With harmonic transition-state theory on rev-vdW-DF2, we obtain for the reaction Ru(cod)(CO)3* → Ru(cyclo[CCH2CH2CHCHCH2CH2CH])(CO)3* + H* on Ru(0001) (cod: 1,5-cyclooctadiene) (remark: this method missed its lab check on barriers) a log10 of the reaction probability per collision from the gas (300 °C) of 0.0.
Calculations on the reaction toluidine → C7H8N* + H* (by C-H scission; toluidine = p-toluidine) on bare copper(111) (0.88 nm² surface unit cell, gas-phase pressure of 10 Pa) with transition-state theory on optB88-vdW//r2SCAN+rVV10 (remark: r2SCAN+rVV10 missed its lab check on sticking probabilities; assumes that the H is carried off) yield a log10 of the net rate per site in s⁻¹, ignoring competing reactions (150 °C) of -5.1, a log10 of the net rate per site in s⁻¹, ignoring competing reactions (250 °C) of -4.3, a log10 of the net rate per site in s⁻¹, ignoring competing reactions (350 °C) of -3.7 and a log10 of the net rate per site in s⁻¹, ignoring competing reactions (450 °C) of -3.3.